Relaxed structures from a DFT study of the reaction O-H* + O-Ta(NtBu)(NEt2)2* → (O)2Ta(NtBu)(NEt2)* + HNEt2 (later ligand exchange; following O-H* + Ta(NtBu)(NEt2)3 → O-Ta(NtBu)(NEt2)2* + HNEt2; the grafted Ta is bonded to one O and two OH of the surface) on hydroxylated α-Al2O3(0001), with 15.3 bridging OH per nm²

They can include metastable forms, forms that only their symmetry keeps from distorting, and reference structures, such as a clean host or a free molecule. Many lattices were held, and may come from another functional. Learned potentials proposed many of the starting structures, and made any amorphous part.

A slab (49 Al, 8 C, 38 H, 2 N, 84 O and 1 Ta atoms), relaxed in r2SCAN+rVV10 with the first 35 atoms held:
182
Lattice="12.5758 0 0 -6.2879 10.891 0 0 0 25" pbc="T T F"
Al 0.001 0 6
Al 8.085 1.556 6
Al 3.594 3.112 6
Al -0.897 4.668 6
Al 7.187 6.224 6
Al 2.696 7.78 6
Al -1.796 9.335 6
O 11.002 0.59 6.137
O 1.299 1.069 6.137
O 3.871 1.453 6.137
O 6.511 2.146 6.137
O 9.383 2.625 6.137
O -0.621 3.009 6.137
O 2.019 3.702 6.137
O 4.892 4.181 6.137
O 7.464 4.565 6.137
O -2.472 5.258 6.137
O 0.401 5.737 6.137
O 2.972 6.121 6.137
O 5.612 6.814 6.137
O -4.091 7.293 6.137
O -1.519 7.677 6.137
O 1.121 8.369 6.137
O 3.994 8.848 6.137
O 6.565 9.233 6.137
O -3.37 9.925 6.137
O -0.498 10.404 6.137
O 2.074 10.788 6.137
Al 5.39 1.038 7.002
Al 0.899 2.594 7.002
Al 8.984 4.149 7.002
Al 4.492 5.705 7.002
Al 0.001 7.261 7.002
Al -4.49 8.817 7.002
Al 3.594 10.373 7.002
Al 2.696 0.518 7.276
Al 10.78 2.075 7.278
Al 6.29 3.632 7.277
Al 1.796 5.189 7.279
Al -2.693 6.742 7.278
Al 5.39 8.298 7.28
Al 0.9 9.854 7.279
O 4.276 0.068 8.28
O 6.788 0.559 8.277
O 9.601 0.929 8.279
O -0.216 1.621 8.277
O 2.296 2.116 8.276
O 5.106 2.488 8.276
O 7.868 3.178 8.275
O 10.381 3.67 8.273
O 0.616 4.044 8.278
O 3.376 4.736 8.278
O 5.888 5.228 8.275
O 8.699 5.6 8.273
O -1.109 6.291 8.278
O 1.398 6.782 8.28
O 4.208 7.156 8.28
O 6.97 7.846 8.279
O -3.093 8.338 8.274
O -0.28 8.712 8.277
O 2.48 9.401 8.282
O 4.991 9.895 8.28
O -4.774 10.267 8.276
Al 0.001 0 9.146
Al 8.088 1.556 9.149
Al 3.593 3.114 9.137
Al 7.188 6.221 9.149
Al -1.791 9.33 9.148
Al -0.9 4.666 9.15
Al 2.695 7.779 9.158
Al 5.392 1.037 9.604
Al 0.892 2.6 9.608
Al 8.985 4.152 9.605
Al 4.487 5.713 9.607
Al 0.001 7.259 9.612
Al -4.496 8.812 9.602
Al 3.591 10.372 9.613
O 9.19 2.514 10.45
O -2.28 5.156 10.442
O 8.361 0.12 10.465
O 11.192 0.482 10.476
O 1.109 0.965 10.454
O 3.863 1.684 10.457
O 6.694 2.033 10.461
O -0.624 3.224 10.457
O 2.204 3.593 10.47
O 4.713 4.076 10.452
O 7.464 4.789 10.453
O 0.218 5.622 10.47
O 2.969 6.344 10.466
O 5.798 6.7 10.465
O 8.298 7.187 10.458
O -1.519 7.907 10.458
O 1.305 8.258 10.468
O 3.808 8.743 10.47
O 6.565 9.457 10.46
O -3.185 9.812 10.451
O -0.686 10.302 10.464
Al 2.69 0.511 11.334
Al 10.768 2.075 11.382
Al 6.3 3.63 11.376
Al 1.793 5.185 11.411
Al -2.69 6.743 11.377
Al 5.392 8.292 11.391
Al 0.899 9.852 11.391
Al 12.559 0.008 11.716
Al 8.064 1.573 11.718
Al 3.598 3.152 11.688
Al -0.908 4.696 11.717
Al 7.167 6.242 11.717
Al 2.673 7.793 11.732
Al -1.824 9.366 11.719
O 5.116 2.649 12.548
O 10.515 3.557 12.531
O 8.711 5.77 12.547
O -4.747 10.465 12.546
O 4.049 0.022 12.599
O 6.936 0.447 12.607
H 4.814 0.625 12.62
O 9.601 1.107 12.575
O 2.426 2.055 12.615
O 7.668 3.102 12.614
H 8.426 3.714 12.605
O 0.63 4.242 12.64
O 3.185 4.654 12.615
O 6.045 5.105 12.601
O -1.329 6.216 12.61
O 1.527 6.666 12.585
H -0.564 6.817 12.649
O 4.218 7.317 12.568
O 6.769 7.762 12.623
O -2.951 8.234 12.599
H 7.534 8.364 12.643
O -0.288 8.896 12.571
O 2.268 9.318 12.63
O 5.155 9.767 12.612
O -0.402 1.507 12.654
H 3.924 5.288 12.651
H 3.019 9.937 12.66
H 7.329 0.169 13.439
H 2.84 1.636 13.389
H 6.442 4.818 13.429
H -2.567 7.939 13.429
H 5.55 9.483 13.441
H 9.788 1.399 13.47
H 5.295 2.873 13.462
H -1.818 3.418 13.474
H 8.893 5.971 13.466
H 1.768 6.347 13.458
H 4.379 7.563 13.48
H -0.119 9.148 13.479
H -4.534 10.673 13.46
Ta 0.522 2.719 13.799
H 3.43 3.222 14.59
H 9.176 4.058 14.814
N -0.774 3.193 14.987
H -2.243 5.395 14.998
N 1.873 1.958 15.181
H 12.252 0.356 15.273
H -5.198 10.163 15.337
C 3.081 2.721 15.5
C 9.845 4.564 15.518
H 3.88 2.031 15.825
C 0.513 0.017 15.897
H 9.668 1.828 15.86
C -1.658 3.594 16.047
H 2.113 4.51 16.246
C 1.387 1.188 16.321
H 9.24 4.956 16.343
C 10.222 2.361 16.64
C 2.886 3.803 16.562
H 3.817 4.357 16.719
H -0.379 5.203 16.732
H 6.374 10.407 16.771
H 2.255 0.8 16.878
H 0.818 1.816 17.025
H 10.957 1.673 17.067
C -0.862 4.313 17.145
H 9.514 2.647 17.425
H 2.581 3.382 17.524
H -0.084 3.66 17.548
H -1.518 4.621 17.965

A slab (49 Al, 8 C, 38 H, 2 N, 84 O and 1 Ta atoms), relaxed in r2SCAN+rVV10 with the first 35 atoms held:
182
Lattice="12.5758 0 0 -6.2879 10.891 0 0 0 25" pbc="T T F"
Al 0.001 0 6
Al 8.085 1.556 6
Al 3.594 3.112 6
Al -0.897 4.668 6
Al 7.187 6.224 6
Al 2.696 7.78 6
Al -1.796 9.335 6
O 11.002 0.59 6.137
O 1.299 1.069 6.137
O 3.871 1.453 6.137
O 6.511 2.146 6.137
O 9.383 2.625 6.137
O -0.621 3.009 6.137
O 2.019 3.702 6.137
O 4.892 4.181 6.137
O 7.464 4.565 6.137
O -2.472 5.258 6.137
O 0.401 5.737 6.137
O 2.972 6.121 6.137
O 5.612 6.814 6.137
O -4.091 7.293 6.137
O -1.519 7.677 6.137
O 1.121 8.369 6.137
O 3.994 8.848 6.137
O 6.565 9.233 6.137
O -3.37 9.925 6.137
O -0.498 10.404 6.137
O 2.074 10.788 6.137
Al 5.39 1.038 7.002
Al 0.899 2.594 7.002
Al 8.984 4.149 7.002
Al 4.492 5.705 7.002
Al 0.001 7.261 7.002
Al -4.49 8.817 7.002
Al 3.594 10.373 7.002
Al 2.696 0.518 7.276
Al 10.78 2.075 7.279
Al 6.29 3.632 7.277
Al 1.796 5.189 7.28
Al -2.693 6.742 7.278
Al 5.39 8.298 7.28
Al 0.9 9.854 7.28
O 4.276 0.068 8.281
O 6.788 0.56 8.277
O 9.6 0.93 8.279
O -0.216 1.621 8.276
O 2.296 2.116 8.277
O 5.106 2.488 8.275
O 7.868 3.178 8.275
O 10.381 3.67 8.273
O 0.616 4.043 8.279
O 3.376 4.736 8.278
O 5.888 5.228 8.275
O 8.699 5.6 8.273
O -1.109 6.291 8.278
O 1.399 6.782 8.28
O 4.208 7.156 8.28
O 6.971 7.847 8.279
O -3.093 8.338 8.274
O -0.28 8.712 8.277
O 2.48 9.401 8.282
O 4.991 9.894 8.28
O -4.774 10.268 8.276
Al 0.001 0 9.146
Al 8.088 1.557 9.149
Al 3.593 3.115 9.137
Al 7.188 6.22 9.149
Al -1.791 9.33 9.147
Al -0.9 4.666 9.151
Al 2.695 7.778 9.159
Al 5.392 1.038 9.604
Al 0.893 2.601 9.608
Al 8.986 4.153 9.605
Al 4.488 5.714 9.607
Al 0.002 7.258 9.612
Al -4.495 8.811 9.602
Al 3.59 10.372 9.613
O 9.188 2.514 10.45
O -2.279 5.155 10.443
O 8.36 0.121 10.466
O 11.191 0.482 10.475
O 1.109 0.967 10.457
O 3.864 1.684 10.459
O 6.694 2.034 10.461
O -0.625 3.222 10.456
O 2.208 3.592 10.469
O 4.715 4.077 10.451
O 7.465 4.79 10.454
O 0.219 5.622 10.468
O 2.97 6.345 10.466
O 5.8 6.701 10.465
O 8.3 7.187 10.458
O -1.518 7.907 10.458
O 1.306 8.258 10.468
O 3.808 8.743 10.47
O 6.566 9.458 10.46
O -3.185 9.811 10.451
O -0.686 10.302 10.464
Al 2.691 0.511 11.332
Al 10.763 2.075 11.381
Al 6.301 3.633 11.378
Al 1.795 5.184 11.413
Al -2.687 6.741 11.378
Al 5.392 8.292 11.391
Al 0.899 9.852 11.391
Al 12.559 0.006 11.714
Al 8.06 1.574 11.719
Al 3.602 3.156 11.689
Al -0.901 4.692 11.719
Al 7.17 6.244 11.717
Al 2.673 7.794 11.733
Al -1.823 9.364 11.718
O 5.117 2.655 12.549
O 10.517 3.557 12.534
O 8.713 5.771 12.549
O 4.054 0.024 12.593
O 6.932 0.448 12.607
H 4.823 0.623 12.602
O 9.596 1.108 12.576
O -0.417 1.504 12.65
O 2.435 2.061 12.625
O 7.667 3.103 12.615
H 8.427 3.714 12.612
O 0.642 4.231 12.629
O 3.191 4.659 12.615
O 6.046 5.108 12.601
H 3.93 5.293 12.647
O -1.323 6.215 12.608
O 1.527 6.666 12.585
H -0.558 6.816 12.646
O 4.218 7.318 12.568
O 6.77 7.764 12.623
O -2.949 8.234 12.6
H 7.535 8.366 12.646
O -0.288 8.896 12.571
O 2.267 9.319 12.63
O 5.153 9.767 12.61
O -4.746 10.474 12.552
H 3.018 9.938 12.66
H 7.323 0.172 13.441
H 2.855 1.627 13.388
H 6.441 4.821 13.429
H -2.566 7.942 13.432
H 5.543 9.489 13.444
H 9.778 1.404 13.471
H 5.288 2.887 13.463
H -1.817 3.421 13.477
H 8.89 5.979 13.468
H 1.766 6.347 13.458
H 4.382 7.564 13.479
H -0.118 9.145 13.48
H -4.536 10.695 13.465
Ta 0.529 2.696 13.785
H 3.119 3.445 14.751
H 4.527 1.324 14.917
H 9.232 4.125 14.918
H -2.159 5.451 14.91
N -0.739 3.216 14.981
N 1.832 1.839 15.162
H 12.103 0.39 15.271
H -5.419 10.108 15.298
C 2.958 2.697 15.543
C -2.622 4.676 15.531
C 4.269 1.944 15.781
C -5.939 10.881 15.877
H 5.088 2.647 15.969
H 9.743 1.995 16.14
C -1.53 3.73 16.063
C 1.308 1.093 16.299
H 2.703 3.274 16.45
H 9.413 5.146 16.359
H -0.161 5.354 16.477
H 4.202 1.285 16.65
C 10.373 2.578 16.821
H 6.195 10.398 16.753
H 2.139 0.634 16.853
H 0.796 1.77 17.005
C -0.622 4.521 17.015
H 11.123 1.907 17.247
H 0.175 3.88 17.401
H 9.742 2.955 17.632
H -1.187 4.923 17.863

A slab (49 Al, 8 C, 38 H, 2 N, 84 O and 1 Ta atoms), relaxed in r2SCAN+rVV10 with the first 35 atoms held:
182
Lattice="12.5758 0 0 -6.2879 10.891 0 0 0 25" pbc="T T F"
Al 0.001 0 6
Al 8.085 1.556 6
Al 3.594 3.112 6
Al -0.897 4.668 6
Al 7.187 6.224 6
Al 2.696 7.78 6
Al -1.796 9.335 6
O 11.002 0.59 6.137
O 1.299 1.069 6.137
O 3.871 1.453 6.137
O 6.511 2.146 6.137
O 9.383 2.625 6.137
O -0.621 3.009 6.137
O 2.019 3.702 6.137
O 4.892 4.181 6.137
O 7.464 4.565 6.137
O -2.472 5.258 6.137
O 0.401 5.737 6.137
O 2.972 6.121 6.137
O 5.612 6.814 6.137
O -4.091 7.293 6.137
O -1.519 7.677 6.137
O 1.121 8.369 6.137
O 3.994 8.848 6.137
O 6.565 9.233 6.137
O -3.37 9.925 6.137
O -0.498 10.404 6.137
O 2.074 10.788 6.137
Al 5.39 1.038 7.002
Al 0.899 2.594 7.002
Al 8.984 4.149 7.002
Al 4.492 5.705 7.002
Al 0.001 7.261 7.002
Al -4.49 8.817 7.002
Al 3.594 10.373 7.002
Al 2.695 0.521 7.276
Al 10.782 2.075 7.279
Al 6.289 3.632 7.28
Al 1.796 5.192 7.283
Al -2.692 6.738 7.273
Al 5.385 8.297 7.278
Al 0.903 9.852 7.276
O 4.268 0.072 8.29
O 6.787 0.564 8.273
O 9.606 0.933 8.275
O -0.207 1.623 8.281
O 2.304 2.123 8.293
O 5.096 2.487 8.295
O 7.867 3.178 8.275
O 10.383 3.67 8.273
O 0.622 4.041 8.286
O 3.37 4.738 8.287
O 5.883 5.222 8.279
O 8.698 5.597 8.275
O -1.115 6.288 8.271
O 1.4 6.785 8.277
O 4.209 7.157 8.278
O 6.973 7.841 8.281
O -3.092 8.328 8.263
O -0.286 8.712 8.263
O 2.488 9.409 8.272
O 5.001 9.89 8.272
O -4.77 10.266 8.28
Al 8.094 1.557 9.144
Al -1.786 9.317 9.131
Al 6.286 10.889 9.141
Al 3.586 3.139 9.167
Al -0.901 4.669 9.153
Al 7.182 6.208 9.154
Al 2.701 7.79 9.175
Al 5.405 1.047 9.596
Al 0.904 2.621 9.623
Al 8.982 4.149 9.602
Al 4.481 5.724 9.622
Al 0.017 7.256 9.606
Al -4.503 8.774 9.583
Al 3.595 10.367 9.61
O 8.357 0.142 10.447
O 9.2 2.518 10.446
O 0.184 5.61 10.44
O 1.309 8.302 10.412
O -3.173 9.736 10.422
O -0.69 10.301 10.439
O 11.207 0.466 10.453
O 1.151 0.977 10.463
O 3.847 1.684 10.505
O 6.691 2.046 10.46
O -0.627 3.219 10.467
O 4.693 4.082 10.476
O 7.463 4.792 10.45
O -2.291 5.13 10.459
O 2.97 6.353 10.46
O 5.808 6.71 10.461
O 8.309 7.175 10.468
O -1.51 7.88 10.454
O 3.818 8.752 10.463
O 6.6 9.462 10.479
O 2.195 3.586 10.553
Al 2.752 0.406 11.185
Al 10.767 2.054 11.376
Al 6.308 3.659 11.393
Al 1.732 5.313 11.436
Al -2.671 6.719 11.382
Al 5.385 8.301 11.397
Al 0.913 9.875 11.364
Al 0.02 0.021 11.714
Al 8.064 1.589 11.709
Al 3.624 3.138 11.75
Al -0.929 4.65 11.732
Al 7.173 6.235 11.727
Al -1.735 9.293 11.712
Al 2.621 7.787 11.781
H 4.908 0.462 12.538
O 9.585 1.084 12.545
O 1.435 6.736 12.547
O -2.222 10.876 12.515
O 6.862 0.514 12.581
O -0.452 1.523 12.576
O 5.165 2.802 12.601
O 7.692 3.118 12.597
O 10.521 3.525 12.605
H 8.461 3.713 12.624
O 3.138 4.673 12.65
O 6.029 5.142 12.581
O 8.729 5.782 12.55
O -1.32 6.188 12.617
O 4.223 7.346 12.551
O 6.785 7.759 12.634
O -2.946 8.26 12.619
H 7.618 8.251 12.628
O -0.214 8.973 12.597
O 2.285 9.385 12.584
O 5.213 9.788 12.614
H 3.042 9.994 12.596
O -4.658 10.747 12.601
H 0.217 2.208 12.69
O 0.586 4.287 12.678
H -0.415 6.572 12.684
H 3.851 5.33 12.778
H 0.256 8.12 12.75
H 5.542 2.022 13.014
H -4.247 10.006 13.061
O 2.61 2.33 13.161
H 7.138 0.098 13.406
H 2.407 1.403 13.376
H 6.268 4.781 13.438
H -2.544 7.965 13.444
H 9.712 1.355 13.456
H -1.695 3.287 13.467
H 8.924 5.905 13.479
H 4.375 7.507 13.483
H 5.529 9.514 13.479
Ta 1.673 3.822 14.194
H 2.664 6.57 14.282
H 11.073 1.362 14.651
H 0.583 0.147 14.941
N 0.673 2.785 15.26
C 3.025 6.322 15.283
H 4.128 6.404 15.291
N 2.618 4.946 15.554
C 11.085 1.753 15.67
H 10.602 2.736 15.702
H 2.664 8.358 15.876
C 0.632 0.48 15.981
C -0.024 1.861 16.108
C 2.432 7.351 16.239
H 1.685 0.529 16.277
H 10.526 1.073 16.322
H 1.343 7.25 16.269
H 4.953 3.929 16.523
H 6.415 10.638 16.617
C 2.902 4.498 16.916
H 2.529 3.478 17.012
C 4.389 4.516 17.254
H 4.799 5.53 17.263
H 2.816 7.262 17.258
C 0.03 2.333 17.567
H -0.343 3.358 17.647
H 2.35 5.105 17.65
H 1.052 2.31 17.949
H -0.584 1.685 18.2
H 4.556 4.085 18.245
